[HSE06] monoclinic ordered K2Hf0.5Zr0.5F6 in C2 (remark: doubtful: it includes the strain energy of another functional's geometry): excess enthalpy over a mechanical mixture of C2/c K2HfF6 and C2/c K2ZrF6 = -0.021 meV atom⁻¹